First-principles data

r2SCAN + harmonic transition-state theory run on a regular Zn-O bond near the interface of amorphous HfO2 on amorphous InGaZnO4, 0.4 Å into the amorphous HfO2 from interface 1, total charge 0, reaction: Zn-O + H2 → Zn-H + H-O (remark: one path at one site in one model; the reactants have a lower arrangement; only H's modes are counted; no tunnelling; not checked against measurements) finished: kinetic isotope effect on the forward rate, hydrogen over deuterium (at 125 °C) = 3.4, kinetic isotope effect on the forward rate, hydrogen over deuterium (at 400 °C) = 2.5
PBEsol on rescaled r2SCAN geometries run on Mo3Al (Pm-3n), H at an interstitial site, most stable site, H taken from H2 gas (remark: not checked against measurements) finished: solution energy (without zero-point energy) = 0.30 eV, solution energy (with zero-point energy from r2SCAN) = 0.39 eV
harmonic transition-state theory on RPBE//rev-vdW-DF2 run on elementary step Si2H6_ad → 2 SiH3_ad on Rh(111) with a Si precoverage of 9.9 × 10¹⁴ atoms/cm², 1.01 nm² cell finished: log10 of the backward rate constant in s⁻¹ (300 °C, per site at unit coverages) = -4.1, log10 of the reaction probability per collision from the gas (300 °C) = -12.0
DFT-r2SCAN run on amorphous In-Ga-Zn oxide (In:Ga:Zn = 1:1:4), Ga atom (bonded to 4 O; 2.85 Å from the defect) at interstitial H (charge -1; as a hydroxyl; nearest metals Zn at 2.4 Å, Zn at 2.5 Å, Ga at 2.5 Å, Ga at 2.8 Å and In at 3.2 Å) (remark: such values missed their lab check; a learned potential made the glass; it may ionize in a larger cell; metals trap two of the electrons, and in HSE06 such forms are almost never as stable as charge +1; includes a lasting rearrangement of the glass) finished: quadrupole coupling C_Q of ⁷¹Ga = -12.8 MHz, field-gradient asymmetry η = 0.23
DFT-PBEsol run on polar orthorhombic (Pca21) ZrO2 with Y on 6.25% of the cation sites and compensating vacancies on 1.56% of the O sites, (001) film at -1% biaxial strain, one quasi-random Zr30Y2O63 cell (remark: not checked against measurements) finished: mean static permittivity (at fixed strain) = 25.7, static permittivity normal to the film (at fixed strain) = 28.7, mean optical permittivity = 5.42, static permittivity along the long axis a (at fixed strain) = 21.6, static permittivity along b (at fixed strain) = 26.8, static permittivity along the polar axis c (at fixed strain) = 28.7
r2SCAN+rVV10 run on AlN(0001) surface terminated by NH2 on three quarters of the top Al and by NH3 on the remaining quarter, reaction N-H* + RuCpEt(CO)2 → N-Ru(C5H5)(CO)2* + C2H6 (RuCpEt(CO)2 = dicarbonyl(cyclopentadienyl)(ethyl)ruthenium), 1.00 nm² cell (remark: this method missed its lab check on barriers; a lower path may exist; the polar slab has an unscreened field) finished: activation barrier (from the adsorbed state) = 2.90 eV, transition-state energy (relative to the separated reactants) = 2.24 eV
RPBE on rescaled r2SCAN geometries run on additional O atom in a-Ta50Si20N30, in one cell, at the most stable site, with nearby atoms Ta 1.98, Ta 2.08, Ta 2.18, Ta 2.33 Å away, without zero-point energy (remark: not checked against measurements; the glass itself settled at a site, which makes this unsure; a learned potential made the glass) finished: solution energy at the most stable site (per atom, from triplet O2 gas) = -2.77 eV
HSE06 on r2SCAN geometries run on InGaZnO4 (amorphous, low density, 5.53 g/cm³), O atom (neighbours In at 2.13 Å (which has 4 O), In at 2.21 Å (4 O), In at 2.28 Å (5 O), In at 2.29 Å (6 O); 3.08 Å from the defect) at an O vacancy (charge +1; the missing O was bonded to 4 In; nearest metals In at 2.2 Å, In at 2.3 Å, In at 2.5 Å, In at 2.5 Å and Ga at 3.5 Å) (remark: not checked against measurements; a learned potential made the glass; this form is never the stable one in HSE06) finished: isotropic ¹⁷O hyperfine coupling = -104 MHz, principal ¹⁷O hyperfine value (smallest in size) = -85.0 MHz, principal ¹⁷O hyperfine value (middle in size) = -86.0 MHz, principal ¹⁷O hyperfine value (largest in size) = -141 MHz